## hydroxylated α-Al2O3(0001), with 15.3 bridging OH per nm², reaction O-H* + SiI4 → O-SiI3* + HI (first ligand exchange), 1.37 nm² cell
HSE06-D3(BJ)//r2SCAN+rVV10 results
remark: not checked against measurements
initial-state adsorption energy ΔE_ads (negative if energetically favourable): -0.92 eV
E(separated products) − E(separated reactants): -0.64 eV
net energy change from isolated reactants to isolated products at the most favorable site examined: -0.98 eV
ΔE (separated reactants → adsorbed products, before desorption): -1.19 eV
gaseous product desorption energy: 0.55 eV

## non-crystalline In-Zn oxide of metal composition In:Zn = 1:5, O atom (bonded to 1 In and 2 Zn; to 1 In and 3 Zn without the defect; 3.32 Å from the defect) at interstitial H (charge -1; as a hydroxyl; nearest metals Zn at 2.0 Å, Zn at 2.3 Å, Zn at 2.5 Å, Zn at 2.5 Å and Zn at 2.8 Å)
HSE06 on r2SCAN geometries results
remark: such values missed their lab check; a learned potential made the glass; it may ionize in a larger cell; metals trap two of the electrons, and in HSE06 such forms are almost never as stable as charge +1
¹⁷O C_Q: 4.18 MHz

## prereaction complex for the ligand exchange RhF6(g) + Ga(CH3)3(g) → Rh(CH3)F5(g) + Ga(CH3)2F(g), spin quartet
PBE0-D3(BJ)//ωB97X-D3(BJ) results
remark: not checked against measurements
H(298 K) − ΣH(free reactants, 298 K): -287.8 kJ/mol

## MgF2 (110), ligand transfer F* + SiCl3(CH3) → Cl* + SiFCl2(CH3), which hands Cl to a top Mg atom (originally bonded to 5 F), lateral cell area of 1.58 nm²
ωB97M-V//r2SCAN+rVV10 results
remark: r2SCAN+rVV10 missed its lab check on barriers
activation energy Ea, referenced to the adsorbed state: 0.82 eV
ETS − E_separated reactants: -0.11 eV
reverse activation energy from the adsorbed products: 0.60 eV

## cubic Y2O3 (No. 206), Sb(i) diffusion, path: the lowest for long-range travel, charge -1
HSE06 results
remark: a rival form or path lies close; not checked against measurements
lowest principal value of the migration dipole tensor, P_saddle − ⟨P_ground⟩ with the ground state averaged over its orientations (positive when it dilates the lattice): -15.0 eV
second-largest eigenvalue of the migration dipole tensor P_sad − ⟨Pgs⟩, ground state averaged over its orientations, positive sign for dilation: -3.1 eV
ΔP_max, largest principal elastic dipole of the transition state after subtracting the orientation-averaged ground-state dipole (positive for dilatation of the crystal): 10.6 eV

## 3C-SiC, O(C)-V(Si) pair, most stable geometry for each charge state
HSE06 results
remark: a charge isn't stable at this strain; not checked against measurements
change in defect formation energy at -2% biaxial strain in the (001) plane, most favorable orientation, charge state -1, Fermi level at the VBM: -239 meV
change in defect formation energy at +2% biaxial strain in the (001) plane, most favorable orientation, charge state -1, Fermi level at the VBM: -257 meV
change in defect formation energy at +1% strain under uniaxial stress along [110] for charge state -1, most favorable orientation, Fermi level at the VBM: -63 meV

## (2×2)-O/Ru(0001) (0.25 ML, hcp hollow), C atom (in C13H17HfO; bonded to 3 H and O) of reacted Hf(MeCp)2Me(OMe) (split into C13H17HfO (on O) and CH3 (on Ru)), θ = 0.57 nm⁻²
r2SCAN ΔSCF on r2SCAN+rVV10 geometries results
remark: not checked against measurements; other products may be lower
core-level C 1s binding-energy shift (relative to C bonded to 3 H and O in gaseous Hf(MeCp)2Me(OMe), after adding the adsorbate-free surface's work function): -0.52 eV
initial-state part of the C 1s shift (relative to C bonded to 3 H and O in gaseous Hf(MeCp)2Me(OMe), after adding the adsorbate-free surface's work function): 1.17 eV
final-state (screening) part of the C 1s shift (relative to C bonded to 3 H and O in gaseous Hf(MeCp)2Me(OMe), after adding the adsorbate-free surface's work function): -1.69 eV

## amorphous Hf2Si2O5N2 network, reaction Si-N + HBr → Si-Br + H-N of one molecule with one Si-N bond, at one 1.75 Å bond picked for a low transition state and as typical, with the attacked Si bonded to 2 O and 2 N, and the leaving N to 3 Si at angles of 110° and 120° to the bond
PBE0-D3(BJ) on r2SCAN+rVV10 geometries results
remark: barely checked against measurements; a learned potential made the glass; other bonds change too; probably about 0.2 eV too low, to judge by coupled cluster on molecules; the search is unsure in glasses with a metal; includes the molecule's move from another atom, where it may react more easily; the attacked bond doesn't fully break; a higher saddle may lie on the way
reaction barrier measured from the molecule's most stable state beside the bond: 0.40 eV

## uncoated rutile-phase GeO2(110), ordered monolayer of the carboxylic acid C7H6O2 (R-COOH → RCOO* + H*, R = phenyl, H* on a surface anion), coverage 3.74 molecules nm⁻², 2 per surface cell
rev-vdW-DF2 results
remark: not checked against measurements; sensitive to the slab's thickness
monolayer formation energy per molecule from the uncoated substrate and the vapor (negative values favorable): -2.13 eV
areal reaction energy ΔE/A (uncoated surface and gas as reference, ΔE < 0 favorable): -8.0 eV/nm²

## Al on Hf's site near the interface of amorphous HfO2 on amorphous Al2O3, 1.1 Å into the amorphous HfO2 from interface 2, at a site bonded to 6 O
r²SCAN results
remark: one site in one model; includes a wider rearrangement of the stack; involves a charge at which the stack's own anions bond to each other; not converged with the cell's size; the same calculation in HSE06 missed its lab check
effective correlation energy U for defect charge q = 0: 0.24 eV

## (010)-oriented α-MoO3 with 10.8 HBr/nm² adsorbed on a previously adsorbate-free surface, lateral cell area of 1.29 nm²
HSE06//r2SCAN+rVV10 results
remark: a rebuilt layer, which a real surface needn't reach; the slab may be too thin
valence-band maximum (VBM) of the upper half-slab on the absolute vacuum scale: -7.67 eV
lowest unoccupied state in the upper half of the slab, referenced to the vacuum level: -6.17 eV

## the reaction Ru(chd)(CO)* → Ru(chd)* + CO* on Ru/Si-terminated CsCl-type RuSi(110) precovered with 14.4 Si per nm², 0.97 nm² cell, chd: 1,3-cyclohexadiene
harmonic transition-state theory on RPBE//rev-vdW-DF2 results
remark: the surface itself rearranges; the saddle has no imaginary mode on a rigid slab
log10 kf(200 °C) in s⁻¹: -2.4
log10 kf(300 °C) in s⁻¹: 0.2
log10 kf(400 °C) in s⁻¹: 2.0

## the reaction Si3H8* → SiH3SiH2SiH2* + H* on Si-terminated Mo3Si(110) precovered with 5.9 I per nm², 1.35 nm² cell
harmonic transition-state theory on optB88-vdW//rev-vdW-DF2 results
remark: the same calculation in rev-vdW-DF2 missed its lab check on clean surfaces' barriers; the barrier may be far too high, as the top wasn't joined to the reactant; getting through the layer probably has a higher barrier; no saddle, as the path falls straight to the products
log10 of the reverse rate coefficient in s⁻¹ per surface site at 300 °C, for unit coverages of the reacting species: 9.5
decadic logarithm of the reactive sticking coefficient at 300 °C in the absence of blocking by the layer: -9.9

## HCO(ads) → CO(ads) + H(ads) on clean Si-terminated ZrSi2(021), axes c < a < b
optB88-vdW//rev-vdW-DF2 results
remark: not checked against measurements
reaction energy at infinite separation of the adsorbed species: -0.10 eV

## short-circuited Al(001)/PbTiO3(001)/Al(001) capacitor with a tetragonal P4mm film, 16 cation planes thick, ending in TiO2 below and PbO above, fcc Al strained to fit the film, abrupt single-domain model, polarized away from the top interface, planes counted from the interface that the polarization points away from
r2SCAN+rVV10 results
remark: not checked against measurements; an electrode reconstructed
mean cation Bader charge q_Bader in cation plane 1: 1.27 e
mean cation Bader charge q_Bader in cation plane 2: 2.29 e
mean cation Bader charge q_Bader in cation plane 3: 1.43 e
mean cation Bader charge q_Bader in cation plane 4: 2.30 e
mean cation Bader charge q_Bader in cation plane 5: 1.43 e
mean cation Bader charge q_Bader in cation plane 6: 2.30 e

## transition structure for gas-phase silyl-group transfer between Al(CH3)3 and Si2Cl6 to form Al(SiCl3)(CH3)2 and SiCl3CH3, on the S = 0 spin surface
ωB97X-D3(BJ) results
r_Si–C (forming bond): 2.26 Å
Mayer bond order of the forming Si-C bond: 0.52